DFT results

Al substituting for Ti at the coincidence interface of C54 TiSi2(001) with Ru(0001), one solute atom per 0.79 nm², matched at 1:3 surface cells, rotated by 29.9°, Ru strained by 2% and 1.4%, with a the shortest axis and c the longest
functional: r²SCAN
remark: not checked against measurements; an idealized interface, with no sites tried inside the Ru; the conductor would break within itself first
free-surface segregation energy from a substitutional site in bulk TiSi2 (negative if bound) (solute on the Ru fracture surface): -2.36 eV

S substituting for Si at the metastable form of the coincidence interface of C54 TiSi2(001) with N-terminated wurtzite AlN(000-1), one solute atom per 0.79 nm², matched at 4:9 surface cells, rotated by 0.1°, AlN strained by 2.5% and 1.9%, with a the shortest axis and c the longest
functional: r²SCAN
remark: not checked against measurements; an idealized interface, with no sites tried inside the AlN; the clean interface may be only metastable; the conductor would break within itself first; includes a transfer of charge that parted faces wouldn't have
E$_{seg}$ at the AlN fracture surface vs. a bulk TiSi$_2$ substitutional site (negative = bound): 0.12 eV